## VPt2Si3 (Pmc21), +1% (001) biaxial strain
DFT-LDA results
volume: 14 Å³ per atom

## Bi2InSbTe6, sheet
DFT-LDA results
remark: doubtful
electron affinity: 5.2 eV

## Nb2Mo5 (Fmmm), +2% uniaxial strain parallel to [100]
CHGNet 0.3.0 (machine-learned potential) results
energy relative to the unstrained cell: 2.274 meV/atom
uniaxial stress, positive in tension: 2.136 GPa

## Sr2ScNbO6 (Amm2)
DFT (PBE) results
remark: doubtful
hole mass (harmonic mean over directions): 1.492 m_e

## Pd3Ni5 (Pm), +2.4% biaxial (001) strain at constant perpendicular cell length
AM05 results
magnetic moment: 0.6 μB per atom

## AgCuPdAl (F-43m)
r2SCAN meta-GGA results
density of states within about 0.2 eV of the Fermi level: 0.309 states/eV per atom
mean Fermi velocity: 11.34 10⁵ m/s

## MgCNi3 (Pm-3m), -1.6% biaxial strain in the (001) plane
DFT (PBEsol) results
volume: 11 Å³ per atom

## W2Mo (Fmmm), +0.75% uniaxial strain along [010]
r2SCAN meta-GGA results
volume: 16 Å³ per atom